{"formula": "Sc3Si5 in contact with Si (001), with Te segregated at the interface", "xc": "r2SCAN", "interface energy [J/m²]": 0.84}
{"formula": "Cr in contact with β-Ga2O3 (001)", "xc": "r2SCAN", "interface energy [J/m²]": 2.14}
{"formula": "HfRu in contact with AlN (10-10)", "xc": "r2SCAN", "interface energy [J/m²]": 2.59}
{"formula": "Ti5Si3 on Si(111), with segregated Y", "xc": "r2SCAN", "interface energy [J/m²]": 0.65}
{"formula": "Er3Si5 in contact with Si (111), with Zr segregated at the interface", "xc": "r2SCAN", "interface energy [J/m²]": -0.19}
{"formula": "Ni2B on c-BN(001)", "xc": "r2SCAN", "interface energy [J/m²]": 3.96}
{"formula": "Ni3B on 3C-SiC(110)", "xc": "r2SCAN", "interface energy [J/m²]": 1.89}
{"formula": "WB2 in contact with Ge (110)", "xc": "r2SCAN", "interface energy [J/m²]": 1.90}
{"formula": "MgAg in contact with InP (001)", "xc": "r2SCAN", "interface energy [J/m²]": 0.35}
{"formula": "SrSi in contact with Si (001), with S segregated at the interface", "xc": "r2SCAN", "interface energy [J/m²]": -0.01}
{"formula": "Co2Si in contact with AlP (001)", "xc": "r2SCAN", "interface energy [J/m²]": 1.66}
{"formula": "TiCu in contact with Ga2AsSb (001)", "xc": "r2SCAN", "interface energy [J/m²]": -0.13}
{"formula": "YNi in contact with GaP (110)", "xc": "r2SCAN", "interface energy [J/m²]": -1.69}
{"formula": "ScP on 3C-SiC(001)", "xc": "r2SCAN", "interface energy [J/m²]": 2.11}
{"formula": "ScIr in contact with AlGaN2 (0001)", "xc": "r2SCAN", "interface energy [J/m²]": 1.21}
{"formula": "Ni2Ga3 in contact with c-BN (001)", "xc": "r2SCAN", "interface energy [J/m²]": 4.52}
{"formula": "La2Sn5 on GaN(10-10)", "xc": "r2SCAN", "interface energy [J/m²]": 1.06}
{"formula": "Lu5Si3 in contact with Si (111)", "xc": "r2SCAN", "interface energy [J/m²]": 0.76}
{"formula": "MoSi2 in contact with AlGaN2 (10-10)", "xc": "r2SCAN", "interface energy [J/m²]": 2.25}
{"formula": "Tl on GaN(0001)", "xc": "r2SCAN", "interface energy [J/m²]": 1.57}
{"formula": "ZrPd3 in contact with ZnO (000-1)", "xc": "r2SCAN", "interface energy [J/m²]": -0.42}
{"formula": "ScPt3 in contact with InGaP2 (001)", "xc": "r2SCAN", "interface energy [J/m²]": 0.20}
{"formula": "TaS2 on GaSb(001)", "xc": "r2SCAN", "interface energy [J/m²]": 0.10}
{"formula": "Ag3Sb on InAlAs2(001)", "xc": "r2SCAN", "interface energy [J/m²]": 0.55}